Simulation summary

Ca3O4Zn in Amm2 was studied in LDA, where its calculated energy band gap equals 2.24 eV.

In experiments on unstrained Bi4Ge3O12 (eulytite, I-43d), the band gap is 4.1 eV (298 K, approximate). Bi4Ge3O12 in I4/mmm (+4.5% uniaxial strain along [110], other dimensions held) was studied in HSE06+D3(BJ), where its calculated energy band gap equals 2.30 eV.